Computed values

Q: What does HSE give for LiPaS3 (lithium protactinium sulfide) (C2/m)?
A: The theoretical band-gap energy is 2.86 eV.

Task: estimate the r²SCAN+rVV10 result for Cs3Pd2Cl7 (I4/mmm).
Answer: volume per atom 27.9 A^3/atom

Q: What does r²SCAN give for SrCu2In3 (P6/mmm)?
A: The Cu–In nearest-neighbor distance is 2.74 Å and the Sr–Cu nearest-neighbor distance is 3.45 Å.

Q: What does r²SCAN give for ZrTiNb4 intermetallic (P2/m)?
A: The volume per atom is 18.7 A^3/atom.

Q: What does r²SCAN+U shifted to the HSE06 gap give for K2NiCl3F (Immm)?
A: The refractive index along the a axis at 589 nm is 1.62, the refractive index along the b axis at 589 nm is 1.72 and the refractive index at 589 nm for light polarized along c is 1.70.

Task: estimate the HSE result for K2PbNpCl8 (potassium lead neptunium chloride) (P2/m).
Answer: theoretical direct gap E_g^dir 2.10 eV

Q: What does r²SCAN give for Ba2Pt4AuGe3 (barium platinum gold germanide) (P-4m2)?
A: The bare plasma frequency ω_pl is 4.08 eV, the root-mean-square Fermi velocity is 5.33 ×10⁵ m/s, the λ × ρ_0 is 16.5 ×10⁻¹⁶ Ω m², the lowest free-carrier plasma energy is 2.55 eV, the max. plasma freq. is 4.67 eV and the resistivity scaling figure of merit ρλ for the best axis is 12.7 ×10⁻¹⁶ Ω m².

Task: estimate the r²SCAN result for Y2Cu3Zn4 intermetallic (Fmmm).
Answer: width of the hyperbolic region 0.00 eV and average interband ε₂ between 800 and 2500 nm 51

Q: What does r²SCAN+rVV10 give for CaLa2AlN (calcium lanthanum aluminum nitride) (P4/mmm)?
A: The reflectance at a wavelength of 450 nm is 47 %, the reflectance at a wavelength of 550 nm is 50 %, the reflectance at a wavelength of 633 nm is 48 % and the reflectance at a wavelength of 650 nm is 47 %.

Q: What does r²SCAN shifted to the HSE06 gap + spin-orbit coupling give for CaSbO2At (Cmcm)?
A: The static index of refraction (electronic only) is 2.34, the electronic dielectric constant is 5.47, the 589 nm refractive index is 2.49, the birefringence Δn at long wavelengths is 0.123, the birefringence at 589 nm is 0.171 and the Abbe number is 11.

Q: What does r²SCAN+rVV10 give for LiHI (Immm)?
A: The electron effective mass along the a axis is 0.47 m0, the m_e* along b is 0.48 m0 and the electron mass parallel to the c-axis is 1.6 m0.

Task: estimate the r²SCAN result for Ni12Pd2Si7 (nickel palladium silicide) (P-6).
Answer: E_f -0.52 eV atom⁻¹